Computed values

formula  space group  case  theory  remark  result
wurtzite AlN  P63mc  Zr on Al's site next to a vacancy of Al, charge 0, spin 1, about Cs symmetry, nucleus: N with 4 Al at 1.88 to 1.90 Å, 2.91 Å from the atom with the most spin, mean of 2 alike  PBEsol on HSE06 geometries  -  ¹⁴N Fermi contact hyperfine constant 1.40 MHz; dipolar hyperfine coupling T of ¹⁴N (A∥ = A_iso + 2T) 1.19 MHz; quadrupolar coupling constant CQ for nitrogen-14 -0.09 MHz; atomic spin population (Voronoi partitioning) 0.043 electrons
h-boron nitride  -  V_N-Be_B associate, at the measured lattice, charge -1, spin 1/2, about C2v symmetry, nucleus: N with 3 B at 1.46 to 1.52 Å, 1.52 Å from the atom with the most spin, mean of 2 alike  hybrid DFT (HSE06)  -  ¹⁴N Fermi contact hyperfine constant -2.57 MHz; dipolar hyperfine coupling T of ¹⁴N (A∥ = A_iso + 2T) 0.61 MHz; quadrupolar coupling constant CQ for nitrogen-14 1.07 MHz; asymmetry parameter η 0.10; atomic spin population (Voronoi partitioning) 0.010 electrons; s-orbital spin population in the atom's PAW sphere -0.001 electrons
gallium(III) nitride  -  Zn_Ga-Be_Ga associate, charge -1, spin 1/2, about C1 symmetry, nucleus: N with 1 Be at 1.83 Å and 3 Ga at 1.94 to 1.95 Å, 2.82 Å from the atom with the most spin  PBEsol on HSE06 geometries  -  ¹⁴N Fermi contact hyperfine constant 9.49 MHz; dipolar hyperfine coupling T of ¹⁴N (A∥ = A_iso + 2T) 4.38 MHz; quadrupolar coupling constant CQ for nitrogen-14 -0.53 MHz; atomic spin population (Voronoi partitioning) 0.087 electrons
β-trisilicon tetranitride  -  Si_N-Si_N associate, charge +1, spin 1/2, on the N site with 3 Si at a mean 1.73 Å and the N site with 3 Si at a mean 1.73 Å, about C3 symmetry, nucleus: N with 3 Si at 1.78 Å, 5.29 Å from the atom with the most spin  hybrid DFT (HSE06)  this charge is never the stable one  ¹⁴N Fermi contact hyperfine constant 8.19 MHz; dipolar hyperfine coupling T of ¹⁴N (A∥ = A_iso + 2T) 3.42 MHz; quadrupolar coupling constant CQ for nitrogen-14 -1.40 MHz; asymmetry parameter η 0.00; atomic spin population (Voronoi partitioning) 0.064 electrons; s-orbital spin population in the atom's PAW sphere 0.004 electrons
ordered Hf0.5Zr0.5O2  Pc, #7  Y_Hf-N_O associate, polar orthorhombic phase, Hf and Zr in alternate (001) planes, charge +3, spin 1/2, on the O site with 2 Hf and 1 Zr at a mean 2.11 Å, about C1 symmetry, nucleus: N with 2 O at 1.33 to 1.35 Å, 2 Zr at 2.26 to 2.74 Å and 1 Y at 2.34 Å, part of the defect and with the most spin  hybrid DFT (HSE06)  -  ¹⁴N Fermi contact hyperfine constant 30.5 MHz; dipolar hyperfine coupling T of ¹⁴N (A∥ = A_iso + 2T) 34.1 MHz; quadrupolar coupling constant CQ for nitrogen-14 4.79 MHz; asymmetry parameter η 0.31; atomic spin population (Voronoi partitioning) 0.545 electrons; s-orbital spin population in the atom's PAW sphere 0.017 electrons
magnesia  -  Na_Mg-N_O associate, charge +1, spin 1/2, about Cs symmetry, nucleus: N with 1 O at 1.46 Å, 4 Mg at 1.96 to 2.38 Å and 1 Na at 2.70 Å, part of the defect and with the most spin  DD-PBE0 on HSE06 geometries  this charge is never the stable one  ¹⁴N Fermi contact hyperfine constant 24.7 MHz; dipolar hyperfine coupling T of ¹⁴N (A∥ = A_iso + 2T) 39.4 MHz; quadrupolar coupling constant CQ for nitrogen-14 -9.24 MHz; atomic spin population (Voronoi partitioning) 0.758 electrons
disilicon dinitride oxide  Cmc21, #36  Cr_Si defect, charge +1, spin 1/2, about C1 symmetry, nucleus: N with 1 Cr at 1.75 Å and 2 Si at 1.77 Å, 1.75 Å from the atom with the most spin  r2SCAN on HSE06 geometries  in a test radical the isotropic part was over 25% off the all-electron value  ¹⁴N Fermi contact hyperfine constant -9.46 MHz; dipolar hyperfine coupling T of ¹⁴N (A∥ = A_iso + 2T) -4.73 MHz